Calculated properties

| Crystal | Space group | Method | Result |
|---|---|---|---|
| Ni2MgP | Pnma, no. 62 | r²SCAN | shear modulus 68.2 GPa; modulus of elasticity 178 GPa; negative ratio of transverse to axial strain 0.30; density 5.71 g/cm^3; bulk modulus 147 GPa; universal anisotropy index A^U 0.30 |
| Pb2Ba5I2 | Cmce, no. 64 | r2SCAN+rVV10 | minimum Ba–Pb interatomic distance 3.42 Å; minimum Ba–I interatomic distance 3.56 Å |
| Cu4YSi3 | P4/mmm, no. 123 | r²SCAN | yttrium 4d occupation number per atom 2.3; occupied Y 4d band center relative to the Fermi level -2.87 eV; copper 3d occupation number per atom 9.7; occupied Cu 3d band center relative to the Fermi level -3.66 eV; silicon 3p occupation number per atom 3.3; occupied Si 3p band center relative to the Fermi level -3.64 eV |
| ZnMg3La6 | P21/m, no. 11 | r²SCAN | (ρλ)_max (worst transport axis) 50.0 ×10⁻¹⁶ Ω m²; spin polarization of the current 5 % |